First-principles data

* Ti2Fe2Rh2GaAl (P-4m2), Ta substituting for Ti (site 2 of 2), 1 in 8: r2SCAN theoretical largest gap near EF 0.231 eV, theoretical HOMO-LUMO gap 0.000 eV
* ordered NiGa0.8Al0.2(110) surface (P4/mmm, #123), 4.1 Å thick layer: SevenNet-0 (machine-learned potential) specific surface energy 1.2 J/m²
* MgRh2Ta (I4/mmm, #139): PBEsol average DOS within approximately ±0.2 eV of the Fermi level 0.366 states/eV per atom, average Fermi velocity 5.387 10⁵ m/s, modulus of rigidity (Hill average) 79.11 GPa, E_Hill 210.3 GPa, elastic tensor component C11 279.9 GPa, elastic tensor component C12 149.6 GPa
* Mo2Ti2V (R-3m, #166), Ta atom occupying a Ti lattice site, 1 in every 14 substituted: r2SCAN average DOS within approximately ±0.4 eV of the Fermi level 1.143 states/eV per atom
* Cr5V(010) surface (Cmmm, #65), 12.0 Å thick layer: PBEsol WF 4.9 eV
* Cr8Ru(110) surface (I4/mmm, #139), 6.0 Å thick layer: r2SCAN (remark: doubtful) magnetic moment per atom 0.2 μB/atom
* MoW8 (I4/mmm, #139): EAM (force field) (remark: without LO-TO splitting) highest-frequency Γ mode without LO–TO splitting 234 cm^-1
* AlBa2 (C2/m, #12): r2SCAN+rVV10 average DOS within approximately ±0.2 eV of the Fermi level 1.222 states/eV per atom